{"formula": "SnCsH", "sg": "Ama2, no. 40", "xc": "AM05", "remark": "without LO-TO splitting", "highest optical phonon frequency at Γ [cm⁻¹]": 1511}
{"formula": "Ca2Cu3", "sg": "P-3m1", "xc": "PBEsol", "remark": "without LO-TO splitting", "highest optical phonon frequency at Γ [cm⁻¹]": 244}
{"formula": "CoMn₂Ge", "sg": "F4̄3m, no. 216", "case": "shear strain of +1.5% between the [110] and [001] directions", "xc": "r2SCAN", "remark": "doubtful: the run may have ended in a false, metastable or unconverged electronic or spin state; without LO-TO splitting", "highest optical phonon frequency at Γ [cm⁻¹]": 275}
{"formula": "Ba3Si5", "sg": "P-62m", "xc": "PBEsol", "remark": "without LO-TO splitting", "highest optical phonon frequency at Γ [cm⁻¹]": 432}
{"formula": "Al₄P₂AsSb", "sg": "Pmm2, no. 25", "case": "pressurized to 0.5 GPa", "xc": "PBEsol", "remark": "without LO-TO splitting", "highest optical phonon frequency at Γ [cm⁻¹]": 403}
{"formula": "V₄MoSc", "sg": "F4̄3m, no. 216", "xc": "HISS", "remark": "without LO-TO splitting", "highest optical phonon frequency at Γ [cm⁻¹]": 271}
{"formula": "SnCo₂Sc", "sg": "Fm3̄m, no. 225", "case": "pressurized to 10 GPa", "xc": "HISS", "remark": "doubtful; without LO-TO splitting", "highest optical phonon frequency at Γ [cm⁻¹]": 298}
{"formula": "Tl4SbBi3", "sg": "P-43m", "xc": "PET-OMAD-S (machine-learned potential)", "remark": "without LO-TO splitting", "highest optical phonon frequency at Γ [cm⁻¹]": 133}